Simulation summary

According to HSE, a neutral As vacancy (site 3 of 5) in GaAl6P2As5 (R3m) (42-atom cell) has a calculated gap between the highest occupied and lowest unoccupied levels of 0.000 eV.